Calculated properties

formula	symmetry	functional	N(E) within ~0.4 eV of E_F [states/eV per atom]
tetragonal NiAl2	I4/mmm	LDA	0.274